First-principles data

Formula	Space group	Theory	Remark	Highest-frequency Γ mode without LO–TO splitting [cm-1]
SrH4O2Br2	C2/m	SG4	without LO-TO splitting	3480
ordered In$_2$BiSe$_{0.5}$S$_{0.5}$	I-4m2	SevenNet-0 (machine-learned potential)	without LO-TO splitting	121
Zn$_8$Si	I4/mmm	PET-OMAD-S (machine-learned potential)	without LO-TO splitting	204
cubic perovskite LaAlO$_3$	-	DFT-r2SCAN	without LO-TO splitting	673
Ca$_2$PI	P3m1	DFT (LDA)	without LO-TO splitting	267
AlCrNi$_2$C	P4/mmm	PET-OMat-S (machine-learned potential)	without LO-TO splitting	680
Nb$_3$ZnIn$_2$	P4/mmm	PET-MAD-S 1.6 (machine-learned potential)	without LO-TO splitting	234
hexagonal La2O2S	P-3m1	DFT-PBEsol	without LO-TO splitting	404
FeCo$_2$Rh	Pmm2	PET-OMat-S (machine-learned potential)	not the ground state; without LO-TO splitting	237
Y$_8$GaSb$_3$Te$_4$	R-3m	MACE-MPA-0 (machine-learned potential)	without LO-TO splitting	164
ordered CuIn$_{0.5}$Al$_{0.5}$O$_2$	P2/m	MACE-MPA-0 (machine-learned potential)	without LO-TO splitting	655
Al$_3$S$_2$	R-3m	MACE-MPA-0 (machine-learned potential)	without LO-TO splitting	301